[HSE06] Mg2Cd3Se3Te2 (R3m), uniaxial strain ∥ [0001]: -1.2%: mean transverse strain = 0.350 %
[PBEsol] corundum-type V2O3 (R-3c), +1.6% uniaxial strain along [0001] (remark: doubtful): energy relative to the unstrained cell = 2.078 meV/atom, uniaxial stress, positive in tension = 4.495 GPa